Computed values

## L12 TiRh3
B3LYP results
formation enthalpy: -0.79 eV per atom

## pyrite-type osmium diselenide
revPBE+D3 results
formation enthalpy: -0.27 eV per atom
experiment: formation enthalpy = -28.7 kcal/mol (298 K)

## cubic yttrium oxide
LAK results
formation enthalpy: -3.85 eV per atom
experiment: formation enthalpy = -1905.3 kJ/mol (298 K)

## C40 chromium disilicide
vdW-DF-cx results
formation enthalpy: -0.40 eV per atom
experiment: formation enthalpy = -80 kJ/mol (298 K)

## AgBiP2S6 (P-1, No. 2)
HSE06 hybrid DFT results
remark: it relaxed far from the starting structure
formation enthalpy: -0.32 eV per atom

## Ga4SnS7 (Pc, No. 7)
r2SCAN, corrected for spin-orbit coupling results
formation enthalpy: -0.78 eV per atom

## thallium selenoiodide (Tl6SeI4) (P4/mnc, No. 128)
rev-vdW-DF2 results
formation enthalpy: -0.58 eV per atom
experiment: formation enthalpy = -609.7 kJ/mol, or -0.5745 eV/atom (298 K, EMF)

## tetragonal CsAuBr3 perovskite (I4/mmm, No. 139)
AM05 results
formation enthalpy: -0.87 eV per atom

## B11 TiAu
revPBE results
formation enthalpy: -0.43 eV per atom

## zirconium triiodide (ZrI3) (Pmmn, No. 59)
LAK results
formation enthalpy: -1.06 eV per atom
experiment: ZrI3 (phase not stated): formation enthalpy = -397.48 kJ/mol (298 K)

## Tl3TaS4 (I-43m)
r2SCAN0 results
formation enthalpy: -0.86 eV per atom

## magnesium tetraboride (MgB4) (Pnma, No. 62)
HSE06 hybrid DFT results
formation enthalpy: -0.15 eV per atom
experiment: formation enthalpy = -105.1 kJ/mol, or -0.2179 eV/atom (298 K)